Relaxed structures from a DFT study of interstitial O near the interface of SiO2 on the polar faces of 4H-SiC

They can include metastable forms and reference structures, such as a clean host or a free molecule. Learned potentials proposed many of the starting structures, and made any amorphous part.

A periodic cell (C91H8O64Si120, charge -1, net moment 1 μB), relaxed in r2SCAN:
283
Lattice="11.0972 0 0 -0.4268 11.089 0 -0.8096 0.6209 25.9901" pbc="T T T"
C 4.057 4.636 0.498
C 4.931 1.635 0.639
C 3.168 7.627 0.626
C 7.96 1.045 0.735
C 0.971 5.301 0.727
C 6.158 6.861 0.696
C 8.275 9.028 0.696
C 10.849 0.11 0.756
C 1.887 2.382 0.753
C 10.012 3.053 0.777
C 7.03 3.89 0.771
C 9.181 6.065 0.809
C 0.182 8.288 0.799
C 5.302 9.815 0.779
C 2.315 10.562 0.753
Si 3.627 2.897 1.233
Si 2.756 5.853 1.171
Si 6.59 2.178 1.346
Si 5.733 5.126 1.294
Si 4.877 8.083 1.334
Si 1.892 8.82 1.339
Si 7.033 10.32 1.272
Si 1.456 0.663 1.379
Si 0.604 3.574 1.382
Si 8.735 4.316 1.382
Si -0.229 6.585 1.434
Si 7.852 7.321 1.35
Si 9.981 9.499 1.375
Si 4.031 11.044 1.357
Si 9.636 1.365 1.493
C 2.749 5.837 3.123
C 6.589 2.145 3.23
C 3.615 2.893 3.162
C 5.726 5.106 3.193
C 7.873 7.314 3.232
C 4.874 8.069 3.215
C 1.902 8.8 3.228
C 7.032 10.304 3.189
C 4.032 11.033 3.236
C 1.466 0.661 3.258
C 9.598 1.385 3.327
C 0.615 3.604 3.258
C 8.733 4.35 3.256
C -0.225 6.569 3.285
C 9.997 9.519 3.257
Si 5.306 3.379 3.834
Si 2.334 4.119 3.82
Si 4.446 6.336 3.816
Si 1.495 7.064 3.85
Si 6.587 8.566 3.832
Si 6.17 0.421 3.859
Si 3.18 1.171 3.853
Si 0.207 1.889 3.912
Si 8.293 2.623 3.888
Si 10.444 4.838 3.888
Si 7.435 5.588 3.85
Si 9.579 7.8 3.883
Si 3.604 9.301 3.863
Si 0.617 10.021 3.878
Si 8.72 10.749 3.895
C 5.308 3.366 5.74
C 2.34 4.111 5.733
C 7.44 5.584 5.742
C 4.451 6.329 5.724
C 1.49 7.062 5.747
C 6.587 8.552 5.735
C 6.163 0.404 5.754
C 3.179 1.156 5.759
C 0.196 1.885 5.793
C 8.292 2.621 5.77
C 10.439 4.839 5.769
C 9.581 7.797 5.769
C 3.602 9.289 5.76
C 0.617 10.017 5.777
C 8.719 10.744 5.779
Si 1.476 0.657 6.405
Si 9.573 1.385 6.387
Si 6.581 2.124 6.378
Si 3.607 2.877 6.384
Si 0.637 3.617 6.382
Si 8.724 4.35 6.37
Si 5.728 5.097 6.355
Si 2.759 5.83 6.378
Si -0.218 6.569 6.372
Si 7.862 7.316 6.361
Si 4.882 8.053 6.368
Si 1.904 8.786 6.393
Si 10.005 9.522 6.4
Si 7.009 10.267 6.395
Si 4.03 11.011 6.392
C 5.728 5.098 8.241
C 7.862 7.323 8.239
C 1.472 0.662 8.3
C 9.57 1.387 8.264
C 6.575 2.115 8.265
C 3.609 2.87 8.286
C 0.641 3.62 8.264
C 8.729 4.351 8.252
C 2.761 5.828 8.279
C -0.214 6.58 8.252
C 4.886 8.051 8.266
C 1.903 8.788 8.293
C 10.004 9.532 8.289
C 7.007 10.271 8.291
C 4.024 11.009 8.295
Si 6.992 3.846 8.841
Si 9.163 6.107 8.833
Si 7.869 0.91 8.921
Si 4.876 1.637 8.947
Si 1.906 2.391 8.933
Si 10.035 3.102 8.857
Si 4.038 4.589 8.912
Si 1.051 5.343 8.907
Si 6.166 6.816 8.886
Si 3.19 7.551 8.916
Si 0.189 8.302 8.915
Si 8.289 9.039 8.908
Si 5.3 9.772 8.922
Si 2.318 10.518 8.934
Si -0.672 11.264 8.916
C 10.047 3.098 10.722
C 6.991 3.834 10.695
C 9.168 6.114 10.684
C 7.871 0.916 10.84
C 1.9 2.402 10.846
C 4.05 4.575 10.814
C 1.054 5.348 10.815
C 6.178 6.808 10.785
C 3.2 7.545 10.823
C 0.177 8.309 10.816
C 8.282 9.044 10.803
C 5.292 9.769 10.827
C 2.301 10.523 10.837
C -0.685 11.281 10.812
C 4.875 1.627 10.879
Si 8.731 4.353 11.119
Si 5.778 5.069 11.394
Si 2.784 5.804 11.434
Si -0.257 6.569 11.41
Si 7.893 7.292 11.397
Si 1.897 8.78 11.42
Si 9.988 9.563 11.418
Si 6.997 10.271 11.442
Si 1.439 0.677 11.45
Si 9.578 1.435 11.472
Si 6.596 2.155 11.464
Si 3.6 2.871 11.515
Si 0.601 3.633 11.455
Si 4.916 8.033 11.456
Si 4.002 10.978 11.496
C 8.739 4.343 12.845
C 1.396 0.742 13.321
C 5.832 5.042 13.279
C 2.851 5.732 13.317
C -0.263 6.558 13.317
C 7.94 7.263 13.295
C 2.1 8.542 13.262
C 9.894 9.62 13.284
C 6.951 10.274 13.331
C 6.606 2.16 13.401
C 0.562 3.686 13.394
C 5 7.988 13.385
C 3.979 10.933 13.425
C 9.56 1.482 13.477
C 3.579 2.847 13.497
Si 7.64 5.442 13.817
Si 8.336 2.892 13.912
Si 10.192 4.825 13.866
Si 4.581 6.25 13.911
Si 1.514 6.897 13.865
Si 9.618 7.846 13.871
Si 8.607 10.82 13.948
Si 6.118 0.418 13.978
Si 3.112 1.082 14.015
Si 0.195 2.001 14.027
Si 5.338 3.383 13.981
Si 2.276 4.139 14.049
Si 6.69 8.491 13.962
Si 3.686 9.124 14.029
Si 0.252 10.336 14.127
O 1.342 9.198 14.298
C 8.717 4.423 15.171
H 1.419 6.984 15.307
O 9.546 8.012 15.502
O 6.001 0.446 15.597
O 2.872 0.948 15.646
O 5.491 3.612 15.62
O 4.778 6.15 15.553
O 6.968 8.512 15.606
O 8.561 10.552 15.578
O 0.49 2.031 15.702
O 2.056 4.493 15.665
O 3.479 8.886 15.653
O 0.125 10.628 15.74
Si 8.441 9.028 16.143
Si 1.402 0.785 16.342
H 8.695 4.474 16.257
Si 5.184 4.916 16.531
H 10.35 2.001 17.061
Si 2.408 5.162 17.106
O 2.423 6.784 17.147
Si 3.088 8.274 17.111
Si 6.179 0.75 17.156
O 7.39 1.802 17.338
O 3.888 4.606 17.451
O 6.28 5.298 17.655
O 8.722 8.988 17.711
O 4.842 1.448 17.772
O 1.625 0.587 17.929
O 9.978 1.607 17.864
O 4.499 8.179 17.886
O 6.05 10.404 17.867
O 2.078 9.238 17.953
O 1.495 4.591 18.32
Si 8.569 2.177 18.376
O 8.683 3.796 18.534
O 8.944 6.503 18.703
Si 5.569 9.078 18.674
Si 8.384 8.01 18.946
Si 1.48 10.4 18.923
O 6.773 8.076 19.07
Si 4.554 2.234 19.165
Si 5.878 5.056 19.249
O 3 2.64 19.313
O 5.511 3.491 19.404
Si 8.686 5.103 19.493
O 0.079 10.032 19.64
Si 1.875 3.733 19.657
H 4.817 5.936 19.725
O 8.178 1.435 19.761
O 4.893 9.591 20.034
O 7.213 5.268 20.145
O 0.517 3.023 20.19
O 2.523 10.676 20.156
O 4.969 1.194 20.321
O 9.056 8.613 20.272
O 9.791 4.892 20.645
Si 4.062 10.792 20.695
Si -0.99 9.712 20.812
O 2.422 4.686 20.877
Si 8.671 1.174 21.275
Si -0.526 3.624 21.294
O 9.273 11.008 21.309
O 9.508 2.497 21.715
O 1.041 6.719 21.752
O -0.223 9.045 22.072
O 7.348 0.935 22.199
Si 1.643 5.272 22.181
O 4.499 10.699 22.251
O 0.403 4.236 22.493
Si 0.189 7.655 22.764
Si 5.624 11.544 23.08
O 9.959 6.812 23.202
O 2.526 5.533 23.508
O 5.236 1.603 23.836
O 1.138 7.926 24.05
O 8.842 4.464 24.089
O 4.082 3.707 24.208
O 9.762 2.034 24.307
O 5.076 5.993 24.304
O 3.932 8.184 24.267
O 6.669 8.256 24.27
O 2.384 10.117 24.327
O 8.707 10.379 24.323
O 6.165 10.664 24.305
O -0.001 11.244 24.327
O 2.627 1.579 24.352
Si 9.589 5.885 24.472
Si 3.671 5.184 24.611
Si 4.071 2.214 24.752
Si 5.318 7.515 24.822
Si 2.439 8.566 24.773
Si 7.316 9.675 24.837
Si 1.499 11.321 24.905
Si 9.632 11.629 24.887
Si 8.799 3.127 25.044
O 7.448 2.146 25.321
O -0.094 5.675 25.281
O 8.542 6.77 25.348
H 0.995 3.015 25.648
H 6.254 4.497 25.666
H -0.649 8.862 25.694
H 4.459 10.447 25.677

A periodic cell (C91H8O64Si120, charge -2), relaxed in r2SCAN:
283
Lattice="11.0972 0 0 -0.4268 11.089 0 -0.8096 0.6209 25.9901" pbc="T T T"
C 4.066 4.646 0.49
C 4.938 1.645 0.639
C 3.178 7.641 0.621
C 7.968 1.056 0.737
C 0.984 5.31 0.728
C 6.167 6.871 0.693
C 8.284 9.039 0.694
C 10.858 0.12 0.757
C 1.898 2.395 0.753
C 10.021 3.065 0.775
C 7.04 3.902 0.769
C 9.191 6.075 0.806
C 0.192 8.299 0.796
C 5.311 9.828 0.78
C 2.324 10.574 0.752
Si 3.639 2.91 1.237
Si 2.77 5.865 1.17
Si 6.595 2.19 1.349
Si 5.739 5.136 1.296
Si 7.862 7.331 1.35
Si 4.887 8.095 1.336
Si 1.903 8.832 1.34
Si 7.041 10.332 1.278
Si 1.464 0.677 1.382
Si 0.613 3.583 1.387
Si 8.744 4.327 1.382
Si -0.219 6.595 1.434
Si 9.99 9.509 1.377
Si 4.04 11.056 1.36
Si 9.648 1.376 1.495
C 2.76 5.847 3.119
C 6.597 2.155 3.23
C 3.623 2.904 3.163
C 5.733 5.117 3.191
C 7.883 7.322 3.229
C 4.884 8.08 3.213
C 1.913 8.809 3.226
C 7.042 10.312 3.19
C 4.041 11.045 3.237
C 1.476 0.67 3.258
C 9.607 1.397 3.327
C 0.623 3.616 3.258
C 8.741 4.36 3.254
C -0.216 6.58 3.282
C 10.006 9.53 3.257
Si 5.314 3.388 3.833
Si 2.341 4.129 3.823
Si 7.441 5.596 3.85
Si 4.454 6.346 3.815
Si 1.504 7.071 3.849
Si 6.596 8.573 3.832
Si 6.18 0.429 3.859
Si 3.187 1.181 3.857
Si 0.216 1.899 3.91
Si 8.3 2.631 3.889
Si 10.453 4.848 3.886
Si 9.588 7.809 3.881
Si 3.614 9.311 3.863
Si 0.627 10.029 3.877
Si 8.728 10.759 3.894
C 5.312 3.369 5.739
C 2.345 4.114 5.733
C 7.444 5.586 5.74
C 4.454 6.331 5.724
C 1.495 7.065 5.744
C 6.593 8.551 5.733
C 6.17 0.405 5.754
C 3.187 1.159 5.762
C 0.202 1.887 5.791
C 8.298 2.623 5.768
C 10.443 4.841 5.766
C 9.587 7.798 5.766
C 3.61 9.29 5.758
C 0.625 10.02 5.773
C 8.727 10.745 5.777
Si 1.486 0.662 6.405
Si 9.58 1.387 6.386
Si 6.587 2.129 6.378
Si 3.613 2.883 6.386
Si 0.643 3.621 6.38
Si 8.728 4.353 6.367
Si 5.733 5.102 6.357
Si 2.762 5.836 6.378
Si -0.211 6.572 6.37
Si 7.868 7.318 6.36
Si 4.889 8.056 6.37
Si 1.913 8.791 6.39
Si 10.016 9.525 6.396
Si 7.018 10.268 6.393
Si 4.039 11.014 6.393
C 8.736 4.361 8.249
C 5.736 5.114 8.242
C -0.203 6.59 8.25
C 7.877 7.333 8.239
C 1.487 0.678 8.299
C 9.582 1.395 8.263
C 6.584 2.128 8.264
C 3.619 2.894 8.291
C 0.648 3.634 8.261
C 2.766 5.849 8.281
C 4.898 8.067 8.269
C 1.919 8.807 8.287
C 10.025 9.542 8.283
C 7.025 10.276 8.288
C 4.042 11.026 8.298
Si 7 3.86 8.839
Si 9.175 6.115 8.832
Si 7.876 0.919 8.911
Si 4.885 1.659 8.95
Si 1.915 2.412 8.926
Si 10.042 3.115 8.854
Si 4.043 4.62 8.918
Si 1.06 5.354 8.91
Si 6.179 6.833 8.886
Si 3.199 7.575 8.917
Si 0.213 8.312 8.907
Si 8.316 9.049 8.902
Si 5.32 9.788 8.925
Si 2.338 10.537 8.932
Si -0.653 11.272 8.915
C 10.052 3.111 10.717
C 6.999 3.855 10.694
C 9.183 6.126 10.684
C 7.877 0.929 10.82
C 1.913 2.441 10.836
C 4.047 4.638 10.824
C 1.062 5.361 10.825
C 6.196 6.831 10.784
C 3.21 7.594 10.826
C 0.222 8.314 10.801
C 8.334 9.053 10.796
C 5.333 9.789 10.838
C 2.335 10.561 10.836
C -0.653 11.293 10.809
C 4.878 1.67 10.884
Si 8.74 4.367 11.121
Si 1.476 0.722 11.44
Si 9.582 1.437 11.44
Si 5.786 5.09 11.397
Si 2.772 5.872 11.449
Si -0.244 6.58 11.409
Si 7.913 7.306 11.393
Si 1.919 8.83 11.435
Si 10.05 9.558 11.414
Si 7.057 10.276 11.431
Si 6.602 2.174 11.457
Si 3.601 2.936 11.505
Si 0.596 3.64 11.466
Si 4.931 8.05 11.457
Si 4.044 11.011 11.492
C 8.735 4.343 12.85
C 1.415 0.769 13.308
C 5.831 5.046 13.28
C -0.264 6.55 13.313
C 7.943 7.263 13.291
C 1.923 8.841 13.32
C 10.093 9.575 13.3
C 7.128 10.226 13.312
C 9.523 1.456 13.392
C 6.604 2.153 13.396
C 0.536 3.65 13.432
C 2.775 5.914 13.356
C 4.985 7.966 13.387
C 4.261 10.767 13.401
C 3.541 3.044 13.46
Si 7.637 5.443 13.825
Si 8.33 2.878 13.902
Si 10.187 4.816 13.877
Si 4.572 6.255 13.911
Si 1.427 7.123 13.909
Si 9.632 7.83 13.856
Si 0.69 10.114 13.931
Si 8.787 10.764 13.934
Si 6.331 0.362 13.961
Si 0.096 1.908 13.991
Si 5.337 3.394 13.963
Si 2.2 4.29 14.04
Si 6.706 8.492 13.955
Si 3.653 9.095 14.015
Si 2.862 1.519 14.191
O 3.939 0.367 14.429
C 8.712 4.405 15.174
H 1.272 7.196 15.359
O 9.559 7.946 15.499
O 5.485 3.595 15.608
O 4.756 6.139 15.554
O 6.998 8.548 15.602
O 3.404 8.872 15.641
O 0.783 10.338 15.579
O 8.761 10.504 15.577
O 5.825 11.447 15.585
O 0.043 1.595 15.663
O 1.946 4.581 15.659
O 2.494 1.687 15.784
Si 8.491 8.995 16.137
Si 1.301 0.714 16.313
H 8.691 4.443 16.261
Si 5.16 4.895 16.514
H 10.127 1.591 17.019
Si 6.199 0.718 17.135
Si 2.374 5.164 17.107
Si 3.088 8.257 17.112
O 2.413 6.779 17.165
O 7.341 1.826 17.398
O 3.849 4.571 17.41
O 6.25 5.28 17.646
O 4.803 1.394 17.661
O 8.729 8.941 17.716
O 4.533 8.158 17.822
O 1.5 0.468 17.896
O 6.044 10.405 17.923
O 9.896 1.47 17.958
O 2.117 9.194 18.02
O 1.477 4.588 18.33
Si 8.531 2.152 18.431
O 8.715 3.767 18.547
O 8.915 6.471 18.732
Si 5.55 9.056 18.676
Si 1.441 10.347 18.936
Si 8.365 7.983 18.959
Si 4.519 2.178 19.065
O 6.757 8.065 19.091
Si 5.85 5 19.229
O 2.967 2.59 19.258
O 5.473 3.435 19.327
Si 8.668 5.066 19.512
Si 1.867 3.702 19.643
H 4.791 5.873 19.724
O 0.051 9.95 19.65
O 8.107 1.475 19.834
O 4.795 9.517 20.017
O 7.18 5.194 20.139
O 4.965 1.133 20.208
O 0.505 3.008 20.188
O 2.466 10.693 20.17
O 9.023 8.577 20.297
O 9.763 4.865 20.678
Si 4.026 10.769 20.666
Si 10.078 9.675 20.829
O 2.43 4.644 20.867
Si 8.66 1.164 21.311
Si -0.524 3.605 21.307
O 9.247 10.984 21.298
O 9.535 2.463 21.745
O 1.053 6.701 21.74
O -0.237 9.025 22.086
O 7.347 0.931 22.241
Si 1.659 5.252 22.17
O 4.492 10.718 22.215
O 0.418 4.221 22.491
Si 0.207 7.636 22.764
Si 5.607 11.534 23.087
O 9.979 6.795 23.198
O 2.544 5.52 23.491
O 5.219 1.588 23.843
O 1.168 7.919 24.034
O 8.854 4.466 24.084
O 4.107 3.712 24.205
O 9.773 2.043 24.315
O 5.081 6.006 24.295
O 3.949 8.205 24.262
O 6.687 8.252 24.268
O 2.384 10.129 24.318
O 8.696 10.403 24.316
O 6.14 10.638 24.3
O 0 11.245 24.327
O 2.619 1.595 24.352
Si 9.602 5.882 24.477
Si 3.684 5.187 24.61
Si 4.067 2.222 24.762
Si 5.329 7.524 24.824
Si 2.454 8.578 24.773
Si 7.317 9.68 24.84
Si 1.501 11.331 24.908
Si 9.636 11.638 24.894
Si 8.805 3.135 25.05
O 7.451 2.157 25.317
O -0.079 5.681 25.28
O 8.558 6.776 25.343
H 1.007 3.03 25.649
H 6.264 4.508 25.665
H -0.639 8.872 25.692
H 4.467 10.461 25.679

A periodic cell (C91H8O64Si120, charge -2), relaxed in r2SCAN:
283
Lattice="11.0972 0 0 -0.4268 11.089 0 -0.8096 0.6209 25.9901" pbc="T T T"
C 4.064 4.644 0.472
C 4.93 1.644 0.62
C 3.177 7.634 0.607
C 10.854 0.11 0.741
C 7.964 1.05 0.715
C 1.894 2.389 0.731
C 7.037 3.896 0.747
C 0.979 5.304 0.709
C 6.167 6.866 0.674
C 8.283 9.029 0.682
C 2.32 10.567 0.731
C 10.016 3.06 0.757
C 9.186 6.068 0.79
C 0.188 8.29 0.775
C 5.306 9.821 0.758
Si 3.634 2.908 1.215
Si 2.765 5.859 1.151
Si 6.591 2.185 1.326
Si 5.738 5.13 1.276
Si 7.859 7.324 1.336
Si 4.886 8.089 1.316
Si 1.897 8.824 1.318
Si 7.037 10.324 1.255
Si 4.036 11.051 1.335
Si 1.46 0.67 1.36
Si 0.609 3.577 1.366
Si 8.739 4.32 1.364
Si -0.224 6.588 1.415
Si 9.988 9.499 1.36
Si 9.644 1.369 1.473
C 3.617 2.901 3.14
C 2.755 5.84 3.096
C 1.47 0.665 3.234
C 6.592 2.152 3.205
C 0.617 3.612 3.235
C 8.736 4.354 3.236
C 5.73 5.112 3.17
C 7.879 7.315 3.213
C 4.881 8.073 3.191
C 1.906 8.801 3.202
C 10.001 9.521 3.236
C 7.038 10.306 3.166
C 4.037 11.039 3.21
C 9.601 1.391 3.302
C -0.223 6.574 3.262
Si 6.177 0.425 3.83
Si 3.182 1.177 3.828
Si 5.309 3.384 3.809
Si 2.334 4.124 3.8
Si 7.437 5.59 3.834
Si 4.448 6.338 3.792
Si 1.498 7.062 3.824
Si 6.592 8.567 3.808
Si 3.608 9.304 3.834
Si 0.209 1.896 3.882
Si 8.296 2.625 3.866
Si 10.447 4.843 3.867
Si 9.582 7.802 3.865
Si 0.622 10.024 3.85
Si 8.726 10.754 3.869
C 6.168 0.404 5.72
C 3.18 1.158 5.727
C 8.295 2.622 5.745
C 5.308 3.366 5.715
C 2.337 4.112 5.71
C 10.436 4.838 5.748
C 7.438 5.583 5.726
C 4.447 6.321 5.696
C 1.487 7.054 5.716
C 6.589 8.548 5.708
C 3.603 9.283 5.723
C 0.618 10.015 5.745
C 8.729 10.744 5.747
C 0.192 1.89 5.759
C 9.581 7.795 5.751
Si 6.587 2.127 6.347
Si 5.726 5.097 6.34
Si 7.861 7.316 6.347
Si 4.88 8.043 6.332
Si 4.033 11.01 6.345
Si 1.473 0.665 6.362
Si 9.576 1.386 6.363
Si 3.605 2.882 6.354
Si 0.636 3.619 6.36
Si 8.723 4.351 6.353
Si 2.756 5.831 6.36
Si -0.219 6.566 6.354
Si 1.904 8.777 6.35
Si 10.01 9.521 6.376
Si 7.022 10.269 6.354
C 1.467 0.681 8.242
C 9.577 1.393 8.242
C 6.587 2.128 8.231
C 0.642 3.628 8.244
C 8.729 4.356 8.236
C 5.727 5.108 8.23
C -0.215 6.581 8.236
C 7.863 7.33 8.229
C 4.885 8.044 8.22
C 1.902 8.779 8.234
C 7.034 10.279 8.236
C 4.033 11.014 8.245
C 3.609 2.89 8.255
C 2.759 5.84 8.266
C 10.016 9.536 8.268
Si 10.037 3.11 8.841
Si 6.994 3.858 8.83
Si 9.162 6.113 8.824
Si 5.338 9.758 8.83
Si 2.295 10.513 8.828
Si 7.873 0.916 8.89
Si 4.887 1.667 8.881
Si 1.909 2.4 8.901
Si 4.034 4.61 8.907
Si 1.052 5.347 8.899
Si 6.162 6.829 8.879
Si 3.19 7.568 8.897
Si 0.201 8.301 8.892
Si 8.302 9.048 8.889
Si -0.66 11.268 8.894
C 10.05 3.108 10.705
C 6.989 3.855 10.688
C 9.162 6.129 10.679
C 5.352 9.761 10.694
C 2.283 10.525 10.682
C 7.879 0.931 10.809
C 4.886 1.669 10.806
C 1.915 2.418 10.817
C 4.038 4.617 10.818
C 1.053 5.351 10.815
C 6.164 6.839 10.787
C 3.196 7.585 10.819
C 0.208 8.305 10.79
C 8.304 9.062 10.792
C -0.655 11.285 10.794
Si 8.732 4.364 11.112
Si 4.024 10.987 11.106
Si 1.495 0.683 11.405
Si 9.593 1.433 11.436
Si 6.598 2.166 11.446
Si 5.771 5.095 11.395
Si -0.256 6.573 11.399
Si 7.882 7.314 11.389
Si 1.911 8.824 11.428
Si 10.026 9.552 11.394
Si 7.008 10.29 11.421
Si 3.61 2.899 11.493
Si 0.603 3.624 11.451
Si 2.767 5.854 11.45
Si 4.902 8.086 11.465
O 3.921 10.564 12.651
C 8.735 4.343 12.841
C 1.516 0.683 13.292
C 5.814 5.088 13.285
C -0.285 6.541 13.307
C 7.901 7.282 13.293
C 1.89 8.808 13.337
C 10.027 9.569 13.275
C 6.999 10.287 13.331
C 9.577 1.451 13.407
C 6.612 2.174 13.389
C 0.56 3.624 13.41
C 2.778 5.863 13.363
C 4.907 8.066 13.449
C 3.582 2.927 13.47
Si 7.633 5.448 13.817
Si 8.352 2.872 13.893
Si 5.348 3.417 13.948
Si 10.197 4.797 13.864
Si 4.547 6.299 13.942
Si 1.418 7.075 13.913
Si 9.597 7.824 13.85
Si 0.636 10.058 13.908
Si 8.727 10.78 13.921
Si 0.207 1.87 13.976
Si 2.241 4.199 14.035
Si 6.653 8.531 13.97
C 4.031 11.004 14.014
Si 6.252 0.459 14.126
Si 3.124 1.23 14.142
Si 3.539 9.173 14.215
C 8.72 4.4 15.165
H 1.266 7.095 15.367
O 9.535 7.951 15.493
O 5.5 3.593 15.598
O 4.738 6.121 15.587
O 6.979 8.579 15.616
O 0.711 10.245 15.564
O 8.75 10.518 15.563
O 6.378 0.514 15.731
O 0.287 1.632 15.659
O 1.995 4.464 15.665
O 2.806 1.278 15.758
O 3.237 8.735 15.775
Si 8.482 9.014 16.135
Si 1.431 0.595 16.285
H 8.703 4.438 16.252
Si 5.159 4.866 16.533
H 10.285 1.741 17.024
Si 2.374 5.046 17.129
Si 6.25 0.792 17.284
O 2.382 6.656 17.268
Si 3.013 8.149 17.254
O 3.863 4.496 17.44
O 7.375 1.908 17.548
O 6.251 5.232 17.672
O 8.731 8.973 17.714
O 4.845 1.463 17.77
O 9.989 1.547 17.929
O 4.49 8.149 17.909
O 1.152 11.483 17.882
O 6.026 10.426 17.997
O 2.026 9.056 18.171
O 1.454 4.445 18.319
Si 8.643 2.209 18.479
O 8.815 3.824 18.6
Si 5.536 9.057 18.723
O 8.959 6.536 18.791
Si 8.372 8.039 18.977
Si 1.44 10.32 18.995
O 6.76 8.068 19.084
Si 4.525 2.202 19.184
Si 5.864 5.024 19.27
O 2.956 2.539 19.366
O 5.433 3.484 19.485
Si 8.711 5.123 19.558
Si 1.84 3.654 19.688
H 4.829 5.943 19.731
O 0.027 10.048 19.714
O 8.249 1.478 19.862
O 4.818 9.507 20.087
O 7.21 5.224 20.153
O 2.487 10.678 20.207
O 4.987 1.129 20.295
O 0.475 2.993 20.264
O 8.98 8.687 20.315
O 9.79 4.925 20.74
Si 4.037 10.757 20.724
O 2.405 4.657 20.86
Si 10.066 9.734 20.888
Si 8.689 1.205 21.378
Si -0.532 3.645 21.373
O 9.287 11.04 21.433
O 1.048 6.72 21.734
O 9.496 2.54 21.823
O -0.245 9.03 22.108
O 7.338 0.954 22.245
Si 1.664 5.279 22.172
O 4.494 10.698 22.273
O 0.434 4.251 22.541
Si 0.196 7.637 22.768
Si 5.613 11.546 23.106
O 9.965 6.794 23.187
O 2.567 5.568 23.473
O 5.226 1.61 23.843
O 1.154 7.907 24.042
O 8.851 4.458 24.066
O 4.067 3.711 24.178
O 3.943 8.185 24.247
O 6.679 8.26 24.244
O 2.618 1.579 24.328
O 9.778 2.034 24.314
O 5.097 5.994 24.283
O 2.381 10.113 24.3
O 8.702 10.387 24.306
O 6.156 10.661 24.321
O 0 11.234 24.31
Si 9.592 5.876 24.462
Si 3.688 5.194 24.595
Si 4.054 2.225 24.746
Si 5.331 7.518 24.805
Si 2.451 8.565 24.761
Si 7.32 9.674 24.832
Si 1.501 11.318 24.887
Si 9.638 11.625 24.882
Si 8.803 3.128 25.034
O 7.45 2.153 25.296
O -0.088 5.676 25.263
O 8.543 6.766 25.326
H 1.002 3.025 25.626
H 6.266 4.505 25.643
H -0.646 8.863 25.67
H 4.461 10.451 25.657
